Task: estimate the RPBE result for the (11-20) trigonal Ga2YCaAs3 surface in P3m1.
Answer: adsorption energy of N by RPBE 0.30 eV

Q: What does RPBE give for the (0001) hexagonal Co3Sc2Si surface in P6_3/mmc?
A: The adsorption energy of N by RPBE is -1.53 eV.